1. aqueous-phase hydrolysis of the Si-C linkage by H3O⁺ in the Si(CH3)2(OH)-CH3 cluster representing a low-κ organosilicate dielectric, extra explicit H2O: 3, etchant: 1 mol/L, mechanism: dissociative: DLPNO-CCSD(T)/CBS//B3LYP-D4 plus ωB97M-V/SMD solvation (remark: this method missed its lab check; no saddle was found, so a constrained structure stands in for it; probably too high, as the hydronium must stay beside the bond) Gibbs free energy change from the separate reactants to transition state 3 (forming the Si–O bond and transferring H) at 25 °C 131.0 kJ mol⁻¹
2. Si-O bond breaking by HF2⁻(aq) in SiO2 modeled as a SiF3-OSi(OH)3 cluster, 3 added explicit waters, c(etchant) = 1 mol/L, along the associative path: r²SCAN-D4/SMD//B3LYP-D4 (remark: this method missed its lab check; in ωB97M-V/SMD it lies below a neighboring minimum, so is no barrier from that side) ΔG(separated reactants → H-transfer TS3) at 25 °C -54.4 kJ mol⁻¹
3. aqueous cleavage of the Si-Si bond of SiH(OH)-SiH2 in the ring SiH(OH)(SiH2)3 (a cluster model of amorphous silicon) by HF, 3 added explicit waters, c(etchant) = 1 mol/L, along the associative path: r²SCAN-D4/SMD//B3LYP-D4 (remark: this method missed its lab check; in ωB97M-V/SMD it lies below a neighboring minimum, so is no barrier from that side) ΔG(separated reactants → H-transfer TS3) at 25 °C 3.6 kJ mol⁻¹
4. cleavage of the Si–H bond in SiH2(SiH3)-H (Si cluster model) by aqueous OH⁻, 3 added explicit waters, c(etchant) = 1 mol/L, along the associative path: r²SCAN-D4/SMD//B3LYP-D4 (remark: this method missed its lab check; in ωB97M-V/SMD it lies below a neighboring minimum, so is no barrier from that side) ΔG(separated reactants → H-transfer TS3) at 25 °C 39.4 kJ mol⁻¹
5. Si–Si bond cleavage in the SiGe cluster model Si(GeH3)2(OH)-SiH3 by F⁻ in aqueous solution, 3 added explicit waters, c(etchant) = 1 mol/L, along the associative path: PBE0-D3(BJ)/SMD//B3LYP-D4 (remark: this method missed its lab check; in ωB97M-V/SMD it lies below a neighboring minimum, so is no barrier from that side) ΔG(separated reactants → H-transfer TS3) at 25 °C 55.0 kJ mol⁻¹
6. the aqueous oxidation of the Si-Sn bond of SiF3-SnH3 (a cluster model of SiGeSn) by HO2⁻, 3 further explicit waters, etchant at 1 mol/L, multistep oxidation: LC-ωPBE-D3(BJ)/SMD//B3LYP-D4 (remark: this method missed its lab check; no saddle was found, so a constrained structure stands in for it; in ωB97M-V/SMD it lies below a neighboring minimum, so is no barrier from that side) Gibbs energy of the third activated complex (Si-O bond forming) minus the summed Gibbs energies of the individual reactants at 25 °C -31.5 kJ mol⁻¹
7. reaction Si(OH)2F-SiH3 + F⁻ (Si-Si cleavage, aqueous, Si cluster model), 3 added explicit waters, c(etchant) = 1 mol/L, along the associative path: LC-ωPBE-D3(BJ)/SMD//B3LYP-D4 (remark: this method missed its lab check; in ωB97M-V/SMD it lies below a neighboring minimum, so is no barrier from that side) ΔG(separated reactants → H-transfer TS3) at 25 °C 49.2 kJ mol⁻¹
8. the aqueous cleavage of the Si-N bond of Si(NHSiH3)2F-NHSiH3 (a cluster model of silicon nitride) by NH2OH (by its O), 3 further explicit waters, etchant at 1 mol/L, associative path: LC-ωPBE-D3(BJ)/SMD//B3LYP-D4 (remark: this method missed its lab check) ΔG(separated reactants → Si-N cleavage TS3) at 25 °C 43.2 kJ mol⁻¹, ΔGPC relative to isolated reactants (T = 25 °C) -0.5 kJ mol⁻¹